First-principles data

formula; space group; system; theory; remark; result
Pd(111) (clean surface); -; "F atom (bonded to 3 Pd of the surface; one of 2 alike) of reacted F2 (split into 2 × F (on Pd)), surface coverage 0.95 nm⁻²"; RPBE ΔSCF on r2SCAN+rVV10 geometries; "not checked against measurements; other products may be lower"; F 1s XPS BE shift (ref. F bonded to F in F2 gas, adsorbate-free surface WF added) -9.56 eV
monoclinic hafnium oxide; -; Sc–S defect pair (Sc_Hf–S_O), charge +3, on the O site with 3 Hf at 2.04 to 2.14 Å, atom: Sc with 6 O at 2.02 to 2.39 Å and 1 S at 2.48 Å, part of the defect; r2SCAN; -; ground-state q_Bader(Sc) 2.03 e
amorphous In-Ga mixed oxide with a molar In-to-Ga ratio of 2:1; -; "In atom (bonded to 6 O; 2.57 Å from the defect) at interstitial H (charge +1; as a hydroxyl; nearest metals In at 2.3 Å, In at 2.6 Å, In at 2.7 Å, In at 2.7 Å and Ga at 3.0 Å)"; LAK on r2SCAN geometries; "such values missed their lab check, which had only other elements; a learned potential made the glass"; ¹¹⁵In NQCC (C_Q) 220 MHz
aqueous cleavage of the Hf-N bond of Hf(NH2)3-NHHf(NH2)3 (a cluster model of a nitrogen-rich nitride of Hf) by HF2⁻; -; microsolvated by 3 extra waters, 1 mol/L etchant, metal binds the entering ligand first; r2SCAN-D4/SMD//B3LYP-D4; "this method missed its lab check; includes the metal's uptake of water; the metal may hold too few waters; forms with a further bridge, which can be much lower, were left out"; "Gibbs energy ΔG of transition state 2 (transfer of hydrogen) relative to the infinitely separated reactants at 25 °C -388.8 kJ/mol; Gibbs free energy of TS3 (Hf-F bond formation) relative to the separated reactants at 25 °C -361.6 kJ/mol"
the aqueous cleavage of the Si-N bond of Si(CH3)3-NHSiH3 (a cluster model of SiCN) by OH⁻ with N(CH3)4⁺; -; 3 further explicit waters, etchant at 1 mol/L, its parts already together, associative path; PBE0-D3(BJ)/SMD//B3LYP-D4; "this method missed its lab check; ωB97M-V's Si-N barriers are far below those from measured etch rates"; "ΔG‡ at 25 °C (maximum rise in G from the reactants or any prior minimum) 93.1 kJ/mol; log10 of the Eyring rate constant per bond (s⁻¹) at 25 °C and 1 M preassociated etchant -3.5"
rutile germanium dioxide; P4_2/mnm; substitutional Fe impurity at the Ge site (Fe_Ge), total spin moment of 3 μB in the +1 charge state and 2 μB in the 0 charge state; r2SCAN; one charge would lose its carrier to a band; "mass-weighted atomic displacement between the relaxed +1 and 0 charge states 0.93 amu^½ Å; peak atomic displacement for the +1/0 charge-state pair 0.04 Å"
Co(CH2CHCH2)(CO)3* dissociation to Co(CO)3* and CH2CHCH2* on the Si-terminated CoSi2(111) surface at a precoverage of 8.1 Cl nm⁻²; -; supercell area of 1.49 nm²; r2SCAN+rVV10//rev-vdW-DF2; "the same calculation in rev-vdW-DF2 missed its lab check on clean surfaces' barriers; the surface itself rearranges; a lower path may have been missed"; "forward barrier Ea,fwd, referenced to the adsorbed reactant 2.10 eV; transition-state level on the energy profile, with the gas-phase reactant as zero 1.62 eV"
sublimation 1/2 In2(C5H10N)2(Me)4(s) → InC7H16N(g) (C5H10N has SMILES [NH-]C1CCCC1); -; molecular crystal, space group P21, hypothetical packing copied from the Al analogue; r2SCAN-D4//rev-vdW-DF2; "the same calculation in rev-vdW-DF2 missed its lab check on differences between like compounds; the real compound may be bridged, and far less volatile"; "static sublimation energy without vibrational contributions 167.7 kJ/mol; Δ_subH at 298 K 161.2 kJ/mol"
wurtzite gallium nitride; P6_3mc; Mn–Ge defect pair (Mn_Ga–Ge_Ga), charge 0, spin 5/2, about C1 symmetry, nucleus: Ga with 4 N at 1.91 to 1.96 Å, 3.18 Å from the atom with the most spin, the lower in isotropic coupling's size of 2 such; PBEsol on HSE06 geometries; -; "⁶⁹Ga quadrupolar coupling constant CQ -8.56 MHz; atomic spin population (Voronoi partitioning) 0.010 electrons"
(0001)-oriented wurtzite Al0.67Sc0.33N between shorted (110)-oriented molybdenum electrodes; -; 8 cation planes thick, ordered alloy with zigzag chains of the rarer cation, at -1% biaxial strain, bcc Mo strained to fit the film, abrupt single-domain model, at the interface that the polarization points away from; r2SCAN+rVV10; "not checked against measurements; the electrode is strained by up to 5.3%"; "interfacial Sc–Mo contact density (Sc in the film, Mo in the electrode) 14.8 per nm²; closest Sc(film)···Mo(electrode) contact 2.79 Å; mean separation of film Sc and electrode Mo atoms in contact across the interface 3.27 Å"
substitutional Zr on the Mo site in amorphous MoN; -; mean across local environments, one per site; r2SCAN; "not checked against measurements; a learned potential made the glass; some hops differ from the host atom's; sites were chosen for an easy hop of the host's atom"; "vacancy binding energy, Eb, with a neighbouring Mo vacancy (positive if attractive) 0.62 eV; excess activation energy of vacancy-mediated hopping over Mo's own (hop barrier difference less vacancy binding) -1.00 eV"
HF-assisted H2O2 oxidation of the Si–H bond in Si(SiH3)F2-H in water (Si cluster model); -; extra explicit H2O: 3, etchant: 1 M and preassociated, oxidation: multistep; PBE0-D3(BJ)/SMD//B3LYP-D4; "this method missed its lab check; the change with temperature is unreliable"; log10 of the Eyring rate constant per bond (s⁻¹) at 80 °C and 1 M preassociated etchant 1.0
dangling bond of N3≡Ga• type near the GaN(0001)/Al2SiO5 interface; -; 0.9 Å into the GaN from interface 1, the Ga face, (0001), of GaN against Al2SiO5, total charge 0, reaction: Ga-H + H′2 → Ga-H′ + HH′; r2SCAN + harmonic transition-state theory; "one path at one site in one model; only H's modes are counted; no tunnelling; not checked against measurements"; "forward kinetic isotope effect, kH/kD, at 125 °C 2.3; forward kinetic isotope effect, kH/kD, at 400 °C 2.0; reverse H/D kinetic isotope effect at 125 °C 2.4; reverse H/D kinetic isotope effect at 400 °C 2.0"
single niobium atom on the (100) face of platinum; -; -; transition-state theory on PBEsol with r2SCAN+rVV10's prefactor; "the same calculation in r2SCAN+rVV10 missed its lab check on barriers; the adatom is metastable, as it's lower once it enters or rearranges the surface"; "site-to-site jump frequency per path along the easiest direction at 25 °C 4.5e-19 s⁻¹; site-to-site jump frequency per path along the easiest direction at 100 °C 7.3e-13 s⁻¹; site-to-site jump frequency per path along the easiest direction at 250 °C 8.6e-06 s⁻¹; site-to-site jump frequency per path along the easiest direction at 400 °C 0.071 s⁻¹"
amorphous 10:1:1 indium-gallium-zinc oxide; -; "In atom (neighbours O at 2.10, 2.11, 2.13, 2.14 and 2.26 Å; nearest metal In at 3.15 Å; 4.48 Å from the defect) at an O vacancy (charge +1; the missing O was bonded to 2 In and 1 Ga; nearest metals In at 1.8 Å, In at 2.2 Å, Ga at 2.8 Å, In at 3.2 Å and In at 3.5 Å)"; HSE06 on r2SCAN geometries; "a learned potential made the glass; it may ionize in a larger cell; this form is never the stable one in HSE06"; "s-projected atomic spin population (PAW sphere) 0.003 electrons; p-orbital spin population in the atom's PAW sphere 0.002 electrons; d-projected spin population within the atomic PAW sphere 0.001 electrons"
amorphous In-Zn oxide (In:Zn = 1:5); -; "O atom (bonded to 4 Zn; 3.05 Å from the defect) at interstitial H (charge +1; as a hydroxyl; nearest metals Zn at 2.3 Å, Zn at 2.3 Å, Zn at 2.6 Å, Zn at 2.6 Å and Zn at 2.7 Å)"; LAK on r2SCAN geometries; "such values missed their lab check; a learned potential made the glass"; ¹⁷O C_Q -1.17 MHz
α-GeSe; Pnma; P on Se's site, with the pure elements as reservoirs; HSE06; not checked against measurements; formation energy at the VBM for charge state 0 1.51 eV
4H-silicon carbide; -; P–Be defect pair (P_Si–Be_Si), 4H polytype, charge 0, spin 1/2, on the hexagonal site of Si and the quasi-cubic site of Si, about C1 symmetry, nucleus: Be with 3 C at 1.81 to 1.87 Å, part of the defect, 2.28 Å from the atom with the most spin; r2SCAN on HSE06 geometries; -; "⁹Be isotropic hyperfine interaction constant a 3.89 MHz; axial hyperfine constant (A∥ − a_iso)/2 of the ⁹Be nucleus -1.39 MHz; e²qQ/h (⁹Be) 1.57 MHz; atomic spin population (Voronoi partitioning) 0.051 electrons"
chd adsorbed on Mo(110) precovered with 1.1 PhMe per nm²; -; 1.75 nm² cell, chd: 1,3-cyclohexadiene; r2SCAN+rVV10//rev-vdW-DF2; the same calculation in rev-vdW-DF2 missed its lab check on clean surfaces; adsorbate binding energy (negative = attractive) -2.88 eV
(2×1)-reconstructed Si0.5Ge0.5(100) with each dimer atom capped by a single Cl; -; "surface Cl atom (bonded to Ge, and to Zn of the adsorbate; 0.1 Å above the adsorbate-free surface's top heavy atom) beside reacted ZnEt2 (split into C2H5ClZn (with Cl from the slab, on Cl) and C2H5 (on Ge)), surface coverage 0.82 nm⁻²"; r2SCAN ΔSCF on r2SCAN+rVV10 geometries; "its lab check passed, but had no case like this; one random arrangement of the alloy; other products may be lower"; Cl 2p3/2 core ionization energy (relative to the vacuum level of the surface with no adsorbate, calibrated using one experimental peak) 204.69 eV
an O vacancy with added 2 F near the interface of amorphous La2O3 on amorphous SiO2; -; 1.8 Å into the amorphous La2O3 from interface 1; r2SCAN; "one site in one model; shallow levels aren't counted; includes a wider rearrangement of the stack"; "equilibrium trap charge state with EF at Ev of a-La2O3 2 e; equilibrium defect charge in the n-type limit, EF = EC of amorphous La2O3 0.00 e"
pristine (0001) facet of β-phase Si3N4; -; "surface Si atom (bonded to 3 N, and to O of the adsorbate; 0.2 Å below the adsorbate-free surface's top heavy atom) beside intact adsorbed Ti(OiPr)4, surface coverage 0.67 nm⁻²"; r2SCAN+rVV10; the surface is metastable, as it has a lower form; "shortest Si-N bond distance 1.63 Å; maximum bond distance r_max(Si–N) 1.79 Å; Si(surface)-O(adsorbate) bond distance 1.73 Å"
amorphous In-Ga mixed oxide with a molar In-to-Ga ratio of 1:5; -; O atom (neighbours Ga at 1.89 Å (which has 5 O), Ga at 1.95 Å (6 O), Ga at 2.02 Å (5 O)), defect-free quenched configuration #8, spectral broadening 1 eV, measured ZnO peak used as the energy calibration standard; r2SCAN with half a core hole; "such values missed their lab check; a learned potential made the glass"; "oxygen K-edge XAS onset (0.25 Mb cross-section threshold) 532.00 eV; O K-edge XAS centroid (528–548 eV) 539.12 eV; position of the 1st of 5 absorption peaks at the O K edge 534.5 eV; photon energy of O K-edge absorption peak 2 of 5 536.6 eV; oxygen K-edge NEXAFS peak position (3rd peak out of 5) 540.1 eV; O K-edge XAS peak position (4th of 5 peaks) 541.9 eV"
PtSSe (Se-Pt-S from the bottom) on ZrS2 bilayer with the top layer displaced halfway from the AbC AbC toward the AbC BcA stacking; -; site letters run upward, cations lowercase and anions uppercase, layers constrained to equal in-plane lattice constants; r2SCAN+rVV10; not checked against measurements; "bilayer energy minus that of the AbC AbC stacking sequence 23.89 meV per unit cell; d_int (distance between the layers' facing atomic planes) 3.191 Å; electrostatic potential of the top vacuum region relative to the bottom one -649.7 mV"
a-InGaZnO4 with 6.9 surface OH sites per nm²; -; "band of the O-H stretch of hydrogen-bonded OH bonded to Ga and In (the higher in wavenumber of 2 such; one mode per cell) at the reacting site after the step O-H* + MoO2Cl2 → O-MoO2Cl* + HCl, 1.2 nm² surface cell"; r2SCAN+rVV10; "one small patch, and a learned potential made the glass; the product may have lower forms"; "average interatomic distance in the bonds that stretch 0.981 Å; interatomic force constant along the bond axis, from the Cartesian Hessian 40.5 eV/Å²; H···O hydrogen-bond length 1.78 Å"
gaseous GeCl2(NMe2)2; -; name: dichlorobis(dimethylamino)germane; binary-encounter-Bethe (BEB) theory on G0W0 levels//ωB97X-D3(BJ); not checked against measurements; "total electron-impact ionization cross section Q_ion(10 eV) 0.232 Å²; total electron-impact ionization cross section Q_ion(12 eV) 0.925 Å²; total electron-impact ionization cross section Q_ion(15 eV) 3.64 Å²; total electron-impact ionization cross section Q_ion(20 eV) 9.72 Å²; total electron-impact ionization cross section Q_ion(30 eV) 18.4 Å²; total electron-impact ionization cross section Q_ion(50 eV) 25.4 Å²"
NH2 adlayer on Al-terminated Ni2Al3(10-11); -; supercell area of 1.21 nm²; RPBE//rev-vdW-DF2; not checked against measurements; "ΔEf per adsorbate at 0.8 nm^-2 vs. NH3(g) and H2(g), mean -1.30 eV; ΔEf per adsorbate at 4.1 nm^-2 vs. NH3(g) and H2(g), mean -0.96 eV; ΔEf per adsorbate at 5.8 nm^-2 vs. NH3(g) and H2(g), mean -0.77 eV; ΔEf per adsorbate at 8.3 nm^-2 vs. NH3(g) and H2(g), mean -0.63 eV; ΔEf per adsorbate at 9.9 nm^-2 vs. NH3(g) and H2(g), mean -0.52 eV"
amorphous In-Zn mixed oxide with a molar In-to-Zn ratio of 1:1; -; "O atom (bonded to 1 In and 3 Zn; 2.92 Å from the defect) at an O vacancy holding one H (charge -1; as H on metal; the missing O was bonded to 1 In and 3 Zn; nearest metals Zn at 2.2 Å, Zn at 2.2 Å, Zn at 2.2 Å, In at 2.3 Å and Zn at 2.7 Å)"; HSE06 on r2SCAN geometries; "such values missed their lab check; a learned potential made the glass; it may ionize in a larger cell; metals trap two of the electrons, and in HSE06 such forms are almost never as stable as charge +1"; ¹⁷O C_Q -1.80 MHz
h-boron nitride; P6_3/mmc; H–C defect pair (H_i–C_B), at the measured lattice, charge +1, spin 1/2, about C3v symmetry, nucleus: N with 3 B at 1.43 to 1.46 Å, 3.23 Å from the atom with the most spin, mean of 3 alike; r2SCAN on HSE06 geometries; this charge is never the stable one; "¹⁴N NQCC -0.13 MHz; atomic spin population (Voronoi partitioning) 0.034 electrons"
Mg diffusion along the Σ19 (331)[1-10] symmetric tilt grain boundary in fcc Al; -; -; RPBE; the same calculation in r2SCAN missed its lab check; "sum of migration energy along [1-10] and any defect formation energy 0.93 eV; sum of migration energy along [11-6] and any defect formation energy 1.16 eV"
a 3-atom Bi cluster on Rh(111); -; lowest flat-lying form; PBEsol; -; "min. d(Bi–Bi), intracluster 3.52 Å; closest contact with a surface Rh atom 2.63 Å; total Bader charge of the cluster 1.22 e; cluster net spin magnetic moment from Hirshfeld analysis 0.0 Bohr magnetons; E_adh, frozen free-cluster reference (positive = bound) 12.17 eV"
the reaction BH3* → BH2* + H* on Ir(211) precovered with 3.7 B per nm²; -; 1.09 nm² cell; harmonic transition-state theory on RPBE//rev-vdW-DF2; no saddle was found on the path; log10 of the reactive sticking probability at 300 °C 0.0